DFT results

[DFT (PBEsol)] zinc manganese arsenide (ZnMnAs) (space group P4/nmm, #129): density of states within about 0.4 eV of the Fermi level = 0.700 states/eV per atom, largest spin moment on one atom = 2.816 μB
[DFT (PBE)] iridium platinum silicide (IrPt₇Si₈) (space group Pm, #6), under biaxial strain of -3% in the (100) plane: density of states within about 0.4 eV of the Fermi level = 0.248 states/eV per atom, energy relative to the unstrained cell = 28.50 meV/atom, mean in-plane stress, positive in tension = -10.19 GPa
[DFT-LDA] Au-Cu-Sn compound AuCu₃Sn₄ (space group C2, #5), under biaxial strain of -0.5% in the (001) plane: density of states within about 0.4 eV of the Fermi level = 0.318 states/eV per atom, energy relative to the unstrained cell = 0.464 meV/atom, mean in-plane stress, positive in tension = -0.821 GPa
[DFT (PBEsol)] Pt2Pd2GeSi3 (space group Pm), -3% uniaxial strain along [001]: density of states within about 0.4 eV of the Fermi level = 0.242 states/eV per atom, energy relative to the unstrained cell = 6.996 meV/atom, uniaxial stress, positive in tension = -4.705 GPa
[DFT (PBEsol)] Nb2Re2S3Se5 (space group P3m1): density of states within about 0.4 eV of the Fermi level = 0.766 states/eV per atom
[DFT (PBEsol)] ordered Hf₀.₂₅Zr₀.₂₅Ti₀.₅Se₂ (space group Pmm2, #25), under biaxial strain of -1% in the (001) plane (remark: doubtful: the average over energy may be far from the value at the Fermi level itself, and can even change the other way): density of states within about 0.4 eV of the Fermi level = 0.350 states/eV per atom
[DFT-LDA] Hg₆SeTe₅ (space group Cmmm, #65), with the lattice vectors of Cd₆SeTe₅: density of states within about 0.4 eV of the Fermi level = 0.508 states/eV per atom
[DFT (PBE)] titanium iridium silicide (Ti₇IrSi₈) (space group Pm, #6), under biaxial strain of -0.5% in the (001) plane: density of states within about 0.4 eV of the Fermi level = 0.489 states/eV per atom
[r2SCAN meta-GGA] V3Al2N (space group P4132), +2% biaxial strain in the (001) plane: density of states within about 0.4 eV of the Fermi level = 0.572 states/eV per atom, energy relative to the unstrained cell = 11.54 meV/atom, mean in-plane stress, positive in tension = 7.678 GPa
[PBE+D3(BJ)] ordered MoS₀.₇₅Te₁.₂₅ (space group Pm, #6), under biaxial strain of -1.5% in the (001) plane: density of states within about 0.4 eV of the Fermi level = 0.386 states/eV per atom, energy relative to the unstrained cell = 5.125 meV/atom, mean in-plane stress, positive in tension = -2.479 GPa
[PBE+D3(BJ)] Sb3B5N8 (space group P3m1): density of states within about 0.4 eV of the Fermi level = 0.077 states/eV per atom
[DFT (PBEsol)] hafnium tantalum niobium nitride (HfTaNb₂N₄) (space group P3m1, #156), P3m1 chemical order, 20% hetero-pairs: density of states within about 0.4 eV of the Fermi level = 0.242 states/eV per atom
[DFT-LDA] SrCaNi5Zn5 (space group Cmm2), +3% uniaxial strain along [100], other dimensions held: density of states within about 0.4 eV of the Fermi level = 0.549 states/eV per atom, energy relative to the unstrained cell = 7.084 meV/atom, uniaxial stress, positive in tension = 4.771 GPa
[DFT (PBE)] Ta₃Si₅Ge₈ (space group Pmm2, #25): density of states within about 0.4 eV of the Fermi level = 0.566 states/eV per atom
[rev-vdW-DF2] MoReS3Se (space group Pmm2), -2.4% biaxial strain in the (010) plane: density of states within about 0.4 eV of the Fermi level = 0.385 states/eV per atom, energy relative to the unstrained cell = 12.83 meV/atom, mean in-plane stress, positive in tension = -4.905 GPa
[rev-vdW-DF2] InGa₂B₃As₆ (space group P3m1, #156), with the lattice vectors of Ga₂InB₃P₆: density of states within about 0.4 eV of the Fermi level = 0.405 states/eV per atom
[r2SCAN meta-GGA] ordered Hf₀.₂₅Zr₀.₂₅Ti₀.₅Si₂ (space group Amm2, #38), under biaxial strain of +2% in the (001) plane: density of states within about 0.4 eV of the Fermi level = 0.266 states/eV per atom, energy relative to the unstrained cell = 11.82 meV/atom, mean in-plane stress, positive in tension = 6.031 GPa
[LAK] Cr₅B₂Si (space group I4/mcm, #140): density of states within about 0.4 eV of the Fermi level = 0.861 states/eV per atom
[DFT-LDA] Ti3V3Al2C4 (space group P-3m1): density of states within about 0.4 eV of the Fermi level = 0.410 states/eV per atom
[DFT (PBEsol)] TaNb3O8 (space group Pmmm), +1% biaxial strain in the (001) plane: density of states within about 0.4 eV of the Fermi level = 0.482 states/eV per atom, energy relative to the unstrained cell = 3.890 meV/atom, mean in-plane stress, positive in tension = 5.669 GPa
[DFT (PBEsol)] Tl2Ba2CuO6 (space group I4/mmm), -1.5% uniaxial strain along [001]: density of states within about 0.4 eV of the Fermi level = 0.123 states/eV per atom, energy relative to the unstrained cell = 1.133 meV/atom
[rev-vdW-DF2] ordered PtS₀.₇₅Se₁.₂₅ (space group P3m1, #156), P3m1 chemical order, 25% hetero-pairs: density of states within about 0.4 eV of the Fermi level = 0.270 states/eV per atom
[optB88-vdW] Ti2Ta3Nb3C4 (space group P3m1), -1% uniaxial strain along [0001]: density of states within about 0.4 eV of the Fermi level = 0.578 states/eV per atom, energy relative to the unstrained cell = 1.448 meV/atom, uniaxial stress, positive in tension = -3.744 GPa
[DFT (PBEsol)] iridium platinum nickel silicide (IrPt₂Ni₅Si₈) (space group Pm, #6), (001) plane strained biaxially by +2.4%, remaining dimensions unchanged: density of states within about 0.4 eV of the Fermi level = 0.281 states/eV per atom, energy relative to the unstrained cell = 19.77 meV/atom, mean in-plane stress, positive in tension = 9.544 GPa
[DFT (PBEsol)] chromium manganese nickel arsenide (CrMnNi₂As₂) (space group P6̄2m, #189): density of states within about 0.4 eV of the Fermi level = 0.651 states/eV per atom, spin polarisation near the Fermi level = -8.89 %, largest spin moment on one atom = 2.920 μB
[LDA (VWN)] Ru4Pt2NiAl7 (space group P4mm): density of states within about 0.4 eV of the Fermi level = 0.447 states/eV per atom
[DFT-LDA] ordered HfS₀.₅SeTe₀.₅ (space group Cm, #8) (remark: doubtful): density of states within about 0.4 eV of the Fermi level = 0.159 states/eV per atom
[DFT (PBE)] Nb3AsP2 (space group Cm), Cm order with 42% unlike pairs: density of states within about 0.4 eV of the Fermi level = 0.305 states/eV per atom
[PBE+D3(BJ)] niobium tungsten sulfide (NbW₃S₈) (space group P6̄m2, #187), under biaxial strain of -2.4% in the (0001) plane (remark: doubtful: the average over energy may be far from the value at the Fermi level itself, and can even change the other way): density of states within about 0.4 eV of the Fermi level = 0.192 states/eV per atom
[DFT-LDA] iron thallium telluride (Fe₃TlTe₃) (space group P6₃/m, #176), +1.6% [0001] uniaxial strain: density of states within about 0.4 eV of the Fermi level = 0.705 states/eV per atom, spin polarisation near the Fermi level = 38.22 %, largest spin moment on one atom = 2.026 μB
[vdW-DF-cx] V₃Au₂S₆Te (space group P6̄2m, #189) (remark: doubtful: the average over energy may be far from the value at the Fermi level itself, and can even change the other way): density of states within about 0.4 eV of the Fermi level = 0.426 states/eV per atom
[GFN1-xTB (tight binding)] ordered Sn₀.₂₅Si₁.₇₅GeC (space group P3m1, #156), under biaxial strain of +0.8% in the (0001) plane: density of states within about 0.4 eV of the Fermi level = 0.073 states/eV per atom, energy relative to the unstrained cell = 1.331 meV/atom, mean in-plane stress, positive in tension = 1.595 GPa